First-principles data

[PBEsol on r2SCAN geometries] WC (P-6m2), vacancy-mediated migration of K, on the W sublattice, in a pair with one W vacancy (remark: not checked against measurements; activation energies built on it missed their lab check): migration barrier within the (001) plane = 4.95 eV, upper bound on the barrier to 3D long-range migration, Em = 4.95 eV, highest saddle-point energy for solute jumps, relative to the most stable solute–vacancy pair = 1.71 eV
[r2SCAN+rVV10] a-Si3N4 with 4.3 F/nm² and 4.3 NH/nm², surface N atom (bonded to H and 2 Si, and to Hf of the adsorbate; 0.8 Å below the adsorbate-free surface's top heavy atom) beside intact adsorbed HfCl4, 0.86 nm⁻² coverage (remark: one small patch, and a learned potential made the glass; the surface is metastable, as it has a lower form): internuclear distance of the nitrogen-hydrogen bond = 1.02 Å, shortest N-Si bond distance = 1.79 Å, maximum bond distance r_max(N–Si) = 1.80 Å, nitrogen–hafnium bond distance to the adsorbate = 2.38 Å